Computed values

Calculations on VP2O7 [C2/c] with r2SCAN+U yield a formation energy of -2.4 eV/atom.
Calculations on Sn8(SCN)7(SeCN)F8 [Cm] with r2SCAN+rVV10 yield a density of 3.42 g/cm³, an energy above competing phases of 256 meV/atom and a cohesive energy of 4.62 eV/atom.
With RPA, on RPBE's structures, we obtain for the (001) surface of Ti4CO [I-4m2] (sites: 2) an adsorption energy of CO in the RPA of -3.27 eV.
With HSE06, we obtain for half-Heusler TbNiSb (remark: 4f levels left out) a calculated least direct gap of 1.55 eV and a calculated band gap with spin-orbit coupling of 0.45 eV.
Calculations on the (10-12) surface plane of VFe3Al2 [P-3m1] with r2SCAN yield a work function of 4.7 eV.
Calculations on Ca7ZnV8O16 [C2/m] with r2SCAN yield a density of 4.65 g/cm³, an energy above competing phases of 96 meV/atom and a cohesive energy of 5.69 eV/atom.
With r2SCAN+rVV10, we obtain for the (21-30) surface of LiGa5 [P6/mmm] (remark: perhaps lowered by a distortion) a surface energy of 0.3 J/m2.
With r2SCAN, we obtain for InGeO3 [P-31m] a density of 5.35 g/cm³, an energy above competing phases of 84 meV/atom and a cohesive energy of 4.60 eV/atom.
With r2SCAN, we obtain for the (110) surface plane of α-zirconium monosilicide a surface energy of 1.8 J/m2.
With r2SCANh, we obtain for Zn8Ge4Si4BiP15 [P1] a volume of 20 Å³/atom.
Calculations on AsSe2S [P1] with G₀W₀@r2SCAN yield a calculated band gap by G0W0 of 2.39 eV.
Calculations on the (10-10) surface of Ba2NiSn6 [P-3m1] with r2SCAN yield an adsorption energy of whole NH3 in r2SCAN of -0.62 eV.